First-principles data

diamond cubic Si, complex of substitutional nitrogen and substitutional boron (NSi–BSi), charge -1, spin 1/2, about C3v symmetry, nucleus: Si with 4 Si at 2.36 Å, 5.59 Å from the atom with the most spin, mean of 3 alike; hybrid DFT (HSE06) (remark: sensitive to the k-mesh); net spin on the atom (in its Voronoi cell): 0.017 electrons; net s spin on the atom (in its PAW sphere): 0.003 electrons; net p spin on the atom (in its PAW sphere): 0.005 electrons
alpha-quartz SiO2 in P3221, Al on Si's site next to Ge on Si's site, charge 0, spin 1/2, about C1 symmetry, nucleus: Si with 4 O at 1.59 to 1.62 Å, 3.5 Å from the atom with the most spin; DD-PBE0 on HSE06 geometries (remark: HSE06, which gave the structure, may spread the hole too far); net spin on the atom (in its Voronoi cell): -0.001 electrons
Si2N2O in Cmc21, nitrogen-on-oxygen antisite (NO), charge 0, spin 1/2, about Cs symmetry, nucleus: Si with 1 O at 1.62 Å and 3 N at 1.72 Å, 4.17 Å from the atom with the most spin, mean of 2 alike; hybrid DFT (HSE06); net spin on the atom (in its Voronoi cell): 0.003 electrons; net s spin on the atom (in its PAW sphere): 0.001 electrons; net p spin on the atom (in its PAW sphere): 0.001 electrons; net d spin on the atom (in its PAW sphere): 0.001 electrons
beta-Si3N4, complex of an oxygen substitutional on nitrogen and a boron substitutional on silicon (ON–BSi), charge -1, spin 1/2, on the N site with 3 Si at a mean 1.74 Å, about C1 symmetry, nucleus: Si with 4 N at 1.71 to 1.74 Å, 4.56 Å from the atom with the most spin; r2SCAN on HSE06 geometries (remark: this charge is never the stable one); net spin on the atom (in its Voronoi cell): 0.013 electrons